With HSE06 on r²SCAN geometries, we obtain for an O atom (bonded to 1 In, 1 Ga and 1 Zn; 1.99 Å from the defect) at interstitial H (charge +1; as a hydroxyl; nearest metals Zn at 2.4 Å, Zn at 2.4 Å, Ga at 2.7 Å, In at 2.9 Å and Zn at 3.4 Å) in InGaZnO4 in a low-density amorphous state at 4.75 g/cm³ (remark: such values missed their lab check; a learned potential made the glass) an electric quadrupole coupling constant C_Q of the O-17 nucleus of -3.32 MHz.